Computed values

- KNaBeGeCl₆ (R3): HSE06 mean atomic volume 29.4 A^3/atom